1. PbSnSe2Te in R3m, sheet, 2 layers: PBE (remark: doubtful) electron work function 5.89 eV
2. Cu5Al in P2/m, No. 10: r2SCAN (remark: doubtful: it includes the strain energy of another functional's geometry) ΔHf -0.09 eV/atom